Calculated properties

formula; symmetry; functional; formation energy per atom [eV/atom]; experiment
β-Co2SiO4; -; r2SCAN+U; -2.1; Co2SiO4 (Pnma): formation enthalpy -1399 kJ/mol (298 K)
AuSn3Te4; R3m; r2SCAN+rVV10; -0.2; -
WMo3Se4S4; P-6m2; r2SCAN+rVV10; -0.8; -
tetragonal GdU4N4S5; I4/mmm, tetragonal; r2SCAN; -1.9; -
Ca2Rh2Tl3; C2/m; r2SCAN; -0.4; -
tetragonal intermetallic MoRh2Pt6; P42/mnm, tetragonal; r2SCAN; -0.2; -
SrNiIrCu; R3m; r2SCAN; -0.1; -
monoclinic magnesium iridium germanide Mg2Ir2Ge3; C2/m, monoclinic; r2SCAN; -0.4; -
tetragonal intermetallic Cr3Ni12Al; P4/mmm, tetragonal; r2SCAN; -0.1; -
monoclinic lithium lead cerium selenide Li2Pb3CeSe6; C2/m, monoclinic; r2SCAN+rVV10; -1.1; -
trigonal strontium magnesium manganese hydride SrMg2MnH8; P-3m1, trigonal; r2SCAN; -0.4; -
orthorhombic intermetallic SrCaPdGa; Amm2, orthorhombic; r2SCAN; -0.6; -
tetragonal intermetallic TaVRu; I4mm, tetragonal; r2SCAN; -0.3; -
Ba2Ag2CuMgF14; C2/c; r2SCAN; -2.6; -
hexagonal intermetallic Fe3Ir; P63/mmc, hexagonal; r2SCAN; 0.0; -
monoclinic bismuth copper palladium oxide Bi2CuPdO6; P21/c, monoclinic; r2SCAN; -0.9; -
orthorhombic intermetallic PdAu2Zn8; Imm2, orthorhombic; r2SCAN; -0.2; -
orthorhombic barium dysprosium cobalt oxide BaDyCo4O7; Cmc21, orthorhombic; r2SCAN+U; -2.0; -
monoclinic SiO2; C2/m, monoclinic; r2SCAN; -3.0; SiO2 (low quartz (α-quartz), P3121): formation enthalpy -910.9 kJ/mol (298 K)
YbCu3Fe4O12; Im-3; r2SCAN+U; -1.5; -
hexagonal Ta3B2P; P63/mmc, hexagonal; r2SCAN; -0.9; -
triclinic LiCmW2O8; P-1, triclinic; r2SCAN; -2.7; -
monoclinic CaMn3O(PO4)3; P21/m, monoclinic; r2SCAN+U; -2.5; -
orthorhombic cesium lead protactinium sulfide CsPbPaS4; Imma, orthorhombic; r2SCAN+rVV10; -1.4; -
trigonal lanthanum palladium bromide LaPdBr; P-3m1, trigonal; r2SCAN+rVV10; -1.4; -
Y2Pt8As; Amm2; r2SCAN; -0.9; -
monoclinic potassium scandium zirconium telluride K2Sc2ZrTe6; C2/m, monoclinic; r2SCAN+rVV10; -1.4; -
monoclinic cesium silver uranium sulfide Cs2AgU3S8; Cm, monoclinic; r2SCAN+rVV10; -1.5; -
NaGaO2; R-3m; r2SCAN; -2.0; -
monoclinic nickel gold telluride NiAuTe4; P2/m, monoclinic; r2SCAN+rVV10; -0.1; -
monoclinic intermetallic Pd8ZnBi2; C2/m, monoclinic; r2SCAN; -0.3; -
tetragonal francium chromium iodide Fr2CrI4; I4/mmm, tetragonal; r2SCAN+U+rVV10; -1.2; -